Compound & Case & Method & Remark & Result \\
\hline
entrance-channel complex of the gas-phase WBr5 + Al(C2H5)3 → W(C2H5)Br4 + Al(C2H5)2Br exchange reaction & multiplicity: doublet & ωB97X-D3(BJ) & - & d(W–Br) for the bond broken by the reaction 2.49 Å; bond order (Mayer) of the W–Br bond broken on going from reactants to products 0.88; d(Al–C) for the bond broken by the reaction 1.97 Å; bond order (Mayer) of the Al–C bond broken on going from reactants to products 1.02; W-C bond distance (bond that forms during the reaction) 4.16 Å; Mayer bond index of the W-C bond that the reaction creates 0.00 \\
SiO$_{2}$(101) (α-cristobalite, 4.9 single silanols/nm²) & gain peak (mostly the O-H stretch of hydrogen-bonded OH bonded to Si) in the infrared difference spectrum (after less before, reacting groups only, field normal to the surface, 20 cm-1 line width) of the step O-HfCl3* + H2S → O-HfCl2(SH)* + HCl (earlier: HfCl4 binds at O-H and loses Cl as HCl), 1.6 nm² cell & r2SCAN+rVV10 & not checked against measurements; the product may have lower forms & IR intensity increase ΔI per cell, as one line of the same peak height 220 km/mol \\
c-BN & point defect Ce$_{B}$ & DD-RSH-CAM & not converged with the cell's size; not checked against measurements & 300 K emission peak width (FWHM) for capture of a VBM hole by the 0 charge state 0.61 eV \\
2H-WSe$_{2}$ & (N$_{Se}$–V$_{Se}$) defect complex, 2H polytype, at the measured lattice, charge 0, C1 but nearly C3v symmetry, atom: the defect's N, with 3 W as neighbours & r2SCAN & - & largest principal self-force constant with all other atoms frozen 24.5 eV/Å²; second-largest eigenvalue of the single-atom Hessian (all other atoms frozen) 24.2 eV/Å²; smallest eigenvalue of the on-site force-constant matrix with all other atoms held fixed 8.95 eV/Å² \\
Ru(0001) (clean) & band of the umbrella of CH3 bonded to three Ru (one mode per cell) at the reacting site after the step GaMe3 → GaMe2* + Me*, 1.0 nm² cell & r2SCAN+rVV10 & not checked against measurements; the product may have lower forms & IR intensity per cell from the dynamic dipole normal to the surface 12 km/mol \\
wurtzite GaN & (P$_{N}$–V$_{Ga}$) defect complex, net spin 1 μB at charge 0 and 0 μB at charge -1 & HISS & the same atoms are lower as another defect; it has rearranged away from the named sites; the carrier changes its orbital on the way; one vibration describes it poorly; such barriers missed their lab check, and real ones can be far lower & electron capture barrier E$_{b}$ (classical, CCD, initial charge state q = 0) 0.84 eV; Marcus barrier height for electron trapping at the defect with charge 0 0.27 eV; Marcus barrier height for hole trapping at the defect with charge -1 0.59 eV \\
sapphire (Al$_{2}$O$_{3}$) & (F$_{O}$–Mg$_{Al}$) defect complex, charge -1, spin 1/2, about C1 symmetry, nucleus: O with 4 Al at 1.82 to 2.04 Å, 2.04 Å from the atom with the most spin & PBEsol on HSE06 geometries & this charge is never the stable one & ¹⁷O isotropic hyperfine coupling constant -154 MHz; anisotropic ¹⁷O hyperfine coupling constant b (A∥ = a + 2b) -8.18 MHz; ¹⁷O quadrupolar coupling constant C$_{Q}$ 2.27 MHz; N↑ − N↓ in the atom's Voronoi cell 0.086 electrons \\
zinc-blende GaAs & (As$_{Ga}$–Ga$_{As}$) defect complex, charge -1, spin 1/2, about C3v symmetry, nucleus: Ga with 4 As at 2.45 to 2.46 Å, 9.32 Å from the atom with the most spin & DD-PBE0 on HSE06 geometries & this charge is never the stable one; rough, as it's sensitive to the k-mesh; the isotropic part lacks core polarization & A$_{iso}$(⁶⁹Ga) 19.1 MHz; ⁶⁹Ga anisotropic hyperfine parameter b (A∥ = a + 2b) 0.21 MHz \\
bare TiN(100) & In atom (in CH3In; bonded to C, and to 2 Ti of the surface) of the adsorbed product of the step InMe2* → InMe* + Me* (earlier: InMe3 dissociates at its bond to Me), coverage 0.86 per nm² & RPBE ΔSCF on r2SCAN+rVV10 geometries & its lab check passed, but had no case like this; the program warned about the relaxation's electronic state; its calibration, in a metal, may not carry over; the product may have lower forms & E$_{B}$(In 3d5/2) (E$_{F}$ = 0, calibrated to one experimental line) 444.49 eV \\
rock-salt MgO & point defect Li$_{Mg}$, charge +1, spin 1, about Cs symmetry, nucleus: O with 5 Mg at 2.07 to 2.11 Å and 1 Li at 2.09 Å, 2.97 Å from the atom with the most spin & DD-PBE0 on HSE06 geometries & HSE06, which gave the structure, may spread the hole too far & ¹⁷O isotropic hyperfine coupling constant -4.60 MHz; anisotropic ¹⁷O hyperfine coupling constant b (A∥ = a + 2b) -5.63 MHz; ¹⁷O quadrupolar coupling constant C$_{Q}$ -1.24 MHz; N↑ − N↓ in the atom's Voronoi cell 0.076 electrons \\
free-standing (111) slab of monoclinic (P21/c) HfO$_{2}$ with 6 cation layers & bare, doped with 1 Si for Hf per 49 Å² cell, dopants in the second cation layer & LDA on r2SCAN+rVV10 geometries & not checked against measurements & Si solution energy E$_{sol}$ (α-cristobalite as source, monoclinic HfO$_{2}$ as by-product) 1.342 eV per Si; E$_{vac}$ offset change vs. undoped film (dopant-side face − far face) -0.04 eV \\
monoclinic ZrO$_{2}$ & (Ga$_{Zr}$–Ta$_{Zr}$) defect complex, charge +1, spin 1/2, about C1 symmetry, nucleus: O with 3 Zr at 2.04 to 2.19 Å, 2.74 Å from the atom with the most spin & HSE06 & a lower, rearranged state exists; the sign means little, as η is near 1 & ¹⁷O quadrupolar coupling constant C$_{Q}$ 1.25 MHz; η 0.94 \\